Compound; Symmetry; Functional; Remark; Mixing energy relative to ZrMo2O8 and ZrW2O8 in the C2/m structure [meV/atom]
ZrMoWO8; Cm; rSCAN; doubtful: it includes the strain energy of another functional's geometry; 2.559